First-principles data

Task: estimate the r²SCAN+U and HSE06 result for MgNi4O8 (R-3m).
Answer: highest polar LO phonon frequency 683 1/cm

Task: estimate the r²SCAN+rVV10 and HSE06 result for RbAgUSe3 (Cmcm).
Answer: highest polar LO phonon frequency 202 1/cm

Task: estimate the r²SCAN+U and HSE06 result for Ag3Ni2F7 (I4/mmm).
Answer: highest polar LO phonon frequency 557 1/cm

Q: What does r2SCAN give for Ca2V2O7 (C2/m)?
A: The highest polar LO phonon frequency is 993 1/cm.

Q: What does r²SCAN and r²SCAN+rVV10 give for GaSe2 (P1)?
A: The highest polar LO phonon frequency is 305 1/cm.

Q: What does r2SCAN give for Y2AgBiO6 (R3)?
A: The highest polar LO phonon frequency is 595 1/cm.

Q: What does r2SCAN give for SrMg3TiN4 (Cm)?
A: The highest polar LO phonon frequency is 800 1/cm.

Task: estimate the r²SCAN and HSE06 result for CuZnPdF6 (P-31c).
Answer: highest polar LO phonon frequency 495 1/cm

Q: What does r²SCAN+U and HSE06 give for Bi2NiGaO6 (R3)?
A: The highest polar LO phonon frequency is 623 1/cm.

Q: What does r²SCAN and r²SCAN+rVV10 give for rock-salt TlBr (Fm-3m)?
A: The highest polar LO phonon frequency is 115 1/cm.
As measured, TlBr (Pm-3m) has a zone-centre LO phonon of 101 cm⁻¹ (infrared reflectivity oscillator fit).

Q: What does r2SCAN give for Sr4PtO6 (R-3c)?
A: The highest polar LO phonon frequency is 579 1/cm.

Task: estimate the r²SCAN+rVV10 and HSE06 result for CrGeSe3 (R-3).
Answer: highest polar LO phonon frequency 300 1/cm